First-principles data

Crystal, Space group, Case, Theory, Remark, Result
"hydroxylated α-cristobalite SiO2(101) (single silanols, 4.9 OH/nm²)", -, "band of the bend of CH bonded to two C and Hf (mixed with the C-C stretch of CH bonded to two C and Hf; the highest in wavenumber of 6 such; 4 modes per cell) at the reacting site before the step O-Hf(C5H5)2Cl* + H2O → O-Hf(C5H5)2(OH)* + HCl (earlier: HfCp2Cl2 binds at O-H and loses Cl as HCl), cell area 1.6 nm²", r2SCAN+rVV10, -, share of the named motion in the band 54 %
the reaction Ti(N(CH3)2)2Cl2* → Ti(N(CH3)2)Cl2* + N(CH3)2* on Al-terminated γ-TiAl(110) precovered with 6.6 H per nm², -, 1.37 nm² cell, harmonic transition-state theory on r2SCAN+rVV10//rev-vdW-DF2, "the same calculation in rev-vdW-DF2 missed its lab check on clean surfaces' barriers; the energy of spin polarization is rev-vdW-DF2's; counts from the reactant's rearranged layer; the slab's lower magnetic state isn't used; may be too fast, as any rise to the separated fragments isn't counted", "log10 of the reaction probability per collision from the gas (300 °C, if the layer doesn't block it) 0.0"
(110) surface of silicon with every outermost atom terminated by a single hydrogen atom, -, "etch step (*Si)(*SiH)2Si(OH) + H2O(g) + NH3(g) → (*SiH)2Si(OH)2 + *SiH + NH3(g) (H2O breaking the Si-Si back bond, with NH3 as the proton's relay), 1.25 nm² surface cell", HSE06-D3(BJ)//r2SCAN+rVV10, not checked against measurements, "co-adsorption energy of both molecules before reaction (negative if bound) -0.88 eV; reaction energy (from the separated reactants to the separated products) -0.33 eV; reaction energy (from the separated reactants to the adsorbed products, before desorption) -0.51 eV; desorption energy of the gaseous product 0.18 eV"
amorphous GaZnO_x (Ga/Zn = 5/1), -, "O atom (bonded to 2 Ga and 1 Zn at 1.85 to 2.00 Å) (the lower in coupling of 2 such), undefected host, quenched structure no. 7", LAK on r2SCAN geometries, such values missed their lab check; a learned potential made the glass, quadrupole coupling C_Q of ¹⁷O 4.84 MHz
N2O(ads) → NO(ads) + N(ads) on Mo(110) at a CH2CHCH2 precoverage of 2.7 nm⁻², -, surface cell area 1.12 nm², r2SCAN+rVV10//rev-vdW-DF2, not checked against measurements; an adsorbed state may be short-lived; it may split as it lands, reaction energy (each species adsorbed separately) -1.93 eV
monoclinic hafnium dioxide, #14, "complex of Hf-site Zr and Hf-site Zr, charge -1, spin 1/2, about C1 symmetry, nucleus: Hf with 7 O at 2.03 to 2.25 Å, 3.35 Å from the atom with the most spin", DFT-HSE06, -, net spin on the atom (in its Voronoi cell) 0.032 electrons; net d spin on the atom (in its PAW sphere) 0.026 electrons
α-Al2O3, R-3c, "La on Al's site next to a vacancy of O, charge -1, spin 1/2, about C1 symmetry, nucleus: O with 4 Al at 1.85 to 2.08 Å, 2.95 Å from the atom with the most spin", DFT-HSE06, -, net p spin on the atom (in its PAW sphere) 0.016 electrons
AlH(Me-amd) adsorbed on Al/Ru-terminated RuAl(110), -, "Me-amd: N,N'-dimethylacetamidinate", rev-vdW-DF2, -, net Bader charge on the adsorbate 0.83 e; work function change on adsorption (one adsorbate per 1.01 nm²) -1.35 eV; highest harmonic wavenumber of the adsorbate 3051 cm-1
reaction RuCp2* → Ru(Cp)* + (Cp)* on Ru(0001), -, -, rev-vdW-DF2, this method missed its lab check; the saddle is mainly another motion than the bond's breaking, energy of the transition state relative to the gas-phase reactant 0.08 eV
germanium vacancy close to the Ge(001)/SiO2 interface, -, "4.9 Å on the Ge side of interface 1, site bonded to 4 Ge atoms", TASK, one site in one model; not converged with the cell's size; the same calculation in HSE06 missed its lab check, effective correlation energy U (charge 0) 0.38 eV; effective correlation energy U (charge -1) 0.33 eV; effective correlation energy U (charge -2) 0.38 eV
wurtzite gallium(III) nitride, #186, "complex of Ga-site Si and interstitial N, charge +1, Cs symmetry, local vibrational mode: the 5th highest of 11, mostly of atoms other than the defect's N and Si", DFT-r2SCAN, may lie within the host's longitudinal optical band, isotope shift of the harmonic wavenumber (¹⁵N in place of ¹⁴N at the defect's N) -0.7 cm-1; isotope shift of the harmonic wavenumber (³⁰Si in place of ²⁸Si at the defect's Si) -1.9 cm-1
amorphous InGaZnO4 with 6.9 OH per nm², -, "band of the antisymmetric C-H stretch of CH3 bonded to Sn (4 modes per cell) at the reacting site after the step O-SnMe3* + H2O → O-SnMe2(OH)* + CH4 (earlier: SnMe4 binds at O-H and loses Me as CH4), 1.2 nm² cell", r2SCAN+rVV10, "such values missed their lab check in r2SCAN+rVV10; one small patch, and a learned potential made the glass; the product may have lower forms", harmonic wavenumber of the band's lowest mode 3131 cm-1; harmonic wavenumber of the band's highest mode 3148 cm-1
indium(III) phosphide, #216, "C substituting for P at the In core of a 90° Shockley partial, Burgers vector 1/6⟨112⟩, line along ⟨110⟩, glide plane (111), core structure: glide set, with the double-period reconstruction, one defect per 16.7 Å of line", DFT-r2SCAN, -, "distance from C to its nearest atom (at the core, charge +1) 2.15 Å; Löwdin charge of C (at the core, charge +1) -0.85 e; distance of its best site from the core's centre (charge +1) 5.2 Å; excess Voronoi volume of its best site in the clean core (charge +1) -1.9 %"
rutile GeO2 (P42/mnm) with H on 1.04% of the O sites (7.5×10²⁰ cm⁻³), -, "periodic array of neutral dopants, at the undoped r2SCAN lattice, no spin-orbit coupling", LAK on r2SCAN geometries, the same calculation in HSE06 missed its lab check, theoretical change in the band gap on doping (between the host-like band edges) 0.122 eV
amorphous InGaZnO_x (In/Ga/Zn molar ratio 2/1/3), -, "In atom (with a share of the trapped electrons; neighbours O at 2.07, 2.21, 2.34 and 2.47 Å; nearest metal In at 2.72 Å; 2.84 Å from the defect) at interstitial H (charge -1; as a hydroxyl; nearest metals Ga at 2.3 Å, Zn at 2.6 Å, Ga at 2.6 Å, In at 2.8 Å and In at 2.8 Å)", LAK ΔSCF on r2SCAN geometries, "not checked against measurements; a learned potential made the glass; metals trap two of the electrons, and in HSE06 such forms are almost never as stable as charge +1; includes a lasting rearrangement of the glass; without the cell's charged background, about 0.2 eV higher per unit of positive charge", core-level In 3d binding-energy shift (relative to its element's mean in the defect-free film) -0.18 eV
β-Si3N4(0001) surface with 6.0 Si-H and 6.0 NH groups per nm², -, "etch step (*N)2(*NH)SiH + HF(g) + H2O(g) → (*N)(*NH)SiHF + *NH + H2O(g) (HF breaking the Si-N back bond (to *N), with H2O as the proton's relay), 1.50 nm² surface cell", transition-state theory on HSE06-D3(BJ)//r2SCAN+rVV10 with a CCSD(T) cluster correction, r2SCAN+rVV10 missed its lab check on barriers, "log10 of the rate constant of crossing the barrier in s⁻¹ (from the adsorbed state, 25 °C) -5.1; log10 of the rate constant of crossing the barrier in s⁻¹ (from the adsorbed state, 250 °C) 2.4; log10 of the rate constant of crossing the barrier in s⁻¹ (from the adsorbed state, 600 °C) 6.4"
wurtzite aluminium nitride, -, "complex of N-site O and Al-site Sc, charge 0, spin 1/2, about C1 symmetry, nucleus: Sc with 3 N at 2.02 to 2.13 Å and 1 O at 2.14 Å, part of the defect and with the most spin", DD-PBE0 on HSE06 geometries, "transition-metal guests' couplings missed their lab check; the orbital term is left out, and may be large", isotropic ⁴⁵Sc hyperfine coupling a 95.6 MHz; axial ⁴⁵Sc hyperfine coupling b (A∥ = a + 2b) 36.8 MHz
"Ge-Si bond oxidation by H2O2 + NH3 in water (SiGe, cluster model GeH(SiH3)2-SiH3)", -, "3 additional explicit water molecules, 1 M preassociated etchant, stepwise oxidation", PBE0-D3(BJ)/SMD//B3LYP-D4, this method missed its lab check; ωB97M-V's barriers for Ge and SiGe are far above those from measured etch rates, "Gibbs energy barrier at 25 °C (largest rise from the reactants or any minimum reached first) 71.6 kJ/mol; log10 of the Eyring rate per bond in s⁻¹ (25 °C, 1 mol/L of preassociated etchant) 0.3"
bixbyite In2O3, Ia-3, "Ga on In's site next to N on O's site, charge 0, spin 1/2, on the In site with 6 O at a mean 2.19 Å, about C1 symmetry, nucleus: In with 5 O at 2.17 to 2.21 Å and 1 N at 2.25 Å, 2.25 Å from the atom with the most spin", DD-PBE0 on HSE06 geometries, -, quadrupole coupling eQVzz/h of ¹¹⁵In 164 MHz; net spin on the atom (in its Voronoi cell) -0.002 electrons
gas-phase reaction Ru(C2H5)Cp(CO)2 + Si(O)(OSiH3)2 → Ru(OSi(OSiH3)2(CH2CH3))Cp(CO)2, -, "second reactant: a molecular model of a silanone, which is an Si=O; surface modeled: silica", transition-state theory with Eckart tunneling on ωB97M-V//ωB97X-D3(BJ), "not checked against measurements; overstated, as the saddle lies below the reactants", "log10 of the rate constant in cm³ molecule⁻¹ s⁻¹ (100 °C, high-pressure limit) -16.1; log10 of the rate constant in cm³ molecule⁻¹ s⁻¹ (200 °C, high-pressure limit) -16.2; log10 of the rate constant in cm³ molecule⁻¹ s⁻¹ (300 °C, high-pressure limit) -16.2; log10 of the rate constant in cm³ molecule⁻¹ s⁻¹ (400 °C, high-pressure limit) -16.2"
solid Co(C9H15O2)3 (C9H15O2 has SMILES CCCCC(C(C)=O)=C(C)[O-]), -, 2 formula units per primitive cell of the P-1 molecular crystal, rev-vdW-DF2, "this method missed its lab check on differences between like compounds; melting and decomposition are ignored; this method overstates metal-organics' vapor pressures, on average over tenfold; a very soft mode may overstate the entropy and pressure; this functional's sublimation energies depend on the pseudopotentials", log10 of the vapor pressure in Pa (200 °C) -0.3
(001) CuCl2, -, "reaction Cu(CNCH3)2* + 2 Cl* → Cu vacancy + CuCl2(CNCH3)2(g) at a top Cu atom (originally bonded to 4 Cl), 1.67 nm² surface cell", r2SCAN+rVV10, not checked against measurements; a lower magnetic state may exist; a state may be metastable; another spin state is close in energy, desorption energy of the etch product 2.39 eV
H3PO4-aided breaking of the Si-H bond of SiH3-H by H2O under aqueous conditions, -, "3 extra explicit H2O, [etchant] = 1 M, direct route, no adduct", ωB97M-V/C-PCM//B3LYP-D4, this method missed its lab check, "Gibbs energy barrier at 25 °C (largest rise from the reactants or any minimum reached first) 136.0 kJ/mol; log10 of the Eyring rate per bond in s⁻¹ (25 °C, 1 mol/L of etchant) -11.0"
zinc-blende gallium(III) arsenide, -, "complex of As-site Si and Ga-site Zn, defect charge of 0", DFT-r2SCAN, -, Bader charge of As (one atom 5.1 Å from the defect's centre) -0.65 e